Compound, Case, Theory, Remark, Result
tetragonal SnO2 (P42/mnm) with 6.25% of the Sn atoms replaced by Bi (1.7×10²¹ cm⁻³), "non-SOC calculation, ordered array of neutral impurities, host at its undoped r2SCAN lattice constants", HSE06 on r²SCAN geometries, not checked against measurements, magnetic moment per dopant atom 1 Bohr magnetons; Bi local moment 0.30 Bohr magnetons; magnetic moment on the atoms neighboring Bi 0.61 Bohr magnetons
heavily Bi-doped 4H-SiC (P6_3mc) with 2.08% substitution on the Si sublattice (1.0×10²¹ cm⁻³), "periodic supercell, dopant charge state q = 0, k site next to 4 C, undoped r2SCAN cell parameters, site point group 3m, SOC not included", TASK on r²SCAN geometries, "not checked against measurements; another form is close in energy, and other methods may prefer it", magnetic moment per dopant atom 0.27 Bohr magnetons; Bi local moment 0.05 Bohr magnetons; magnetic moment on the atoms neighboring Bi 0.10 Bohr magnetons
3C-SiC crystal (F-43m) with 3.0×10²¹ boron atoms per cubic centimeter incorporated on 6.25% of its carbon sites, "periodic dopant array, charge state q = 0, cell fixed to the undoped r2SCAN lattice, local symmetry -43m", DFT-r2SCAN, not checked against measurements; the moment in the relaxation may come from a coarse k-mesh, magnetic moment per dopant atom 0.64 Bohr magnetons
tetragonal SnO2 (P42/mnm) with 6.25% of the Sn atoms replaced by W (1.7×10²¹ cm⁻³), "non-SOC calculation, ordered array of neutral impurities, host at its undoped r2SCAN lattice constants", TASK on r²SCAN geometries, "not checked against measurements; dopant states pin the Fermi level, so the carrier count is an estimate", magnetic moment per dopant atom 1.76 Bohr magnetons; W local moment 1.46 Bohr magnetons; magnetic moment on the atoms neighboring W -0.15 Bohr magnetons
"zinc-blende SiC (3C, F-43m) containing 7.6×10²⁰ In atoms/cm³ in place of 1.56% of the Si atoms", "non-SOC calculation, ordered array of neutral impurities, host at its undoped r2SCAN lattice constants", TASK on r²SCAN geometries, not checked against measurements; its carriers are neither clearly free nor bound, magnetic moment per dopant atom 0.88 Bohr magnetons; In local moment 0.06 Bohr magnetons; magnetic moment on the atoms neighboring In 0.23 Bohr magnetons
InGaZnO4 (R3m) with Ce on 11.1% of the Ga sites (1.4×10²¹ cm⁻³), "crystal with Ga and Zn in separate layers, periodic array of neutral dopants, at the undoped r2SCAN lattice, no spin-orbit coupling", LAK on r²SCAN geometries, "not checked against measurements; dopant states pin the Fermi level, so the carrier count is an estimate", magnetic moment per dopant atom 0.92 Bohr magnetons; Ce local moment 0.72 Bohr magnetons; magnetic moment on the atoms neighboring Ce -0.03 Bohr magnetons
β-Ga2O3 (C2/m) with substitutional Mo_Ga at a concentration of 3.2×10²¹ cm⁻³ (8.33% of Ga sites), "periodic supercell, dopant charge state q = 0, site next to 6 O, undoped r2SCAN cell parameters, SOC not included", TASK on r²SCAN geometries, not checked against measurements, magnetic moment per dopant atom 3 Bohr magnetons; Mo local moment 2.64 Bohr magnetons; magnetic moment on the atoms neighboring Mo -0.02 Bohr magnetons